Simulation summary

Calculations on interstitial H in a-InGaZnO4 at a reduced density of 5.53 g/cm³ (model 1 (168 atoms/cell)) with HSE06 + transition-state theory with r2SCAN prefactors (remark: a learned potential made the glass; the activation energy is too high, to judge by measurements) yield a log10 of the diffusivity's Arrhenius prefactor in cm²/s (charge +1, 100 to 400 °C) of -1.2.
Calculations on interstitial H in amorphous In-Ga oxide (In:Ga = 1:1) (180-atom sample no. 3) with HSE06 (relaxed in HSE06) + transition-state theory with r2SCAN prefactors (remark: a learned potential made the glass; the activation energy is too high, to judge by measurements) yield a log10 of the diffusivity's Arrhenius prefactor in cm²/s (charge +1, 100 to 400 °C) of -0.7.
Calculations on an O vacancy in amorphous In-Ga-Zn oxide (In:Ga:Zn = 4:1:1) (174-atom sample no. 5) with HSE06 (relaxed in HSE06) + transition-state theory with r2SCAN prefactors (remark: a learned potential made the glass; not checked against measurements; a lower path may be missing) yield a log10 of the diffusivity's Arrhenius prefactor in cm²/s (charge +2, 100 to 400 °C) of -0.7.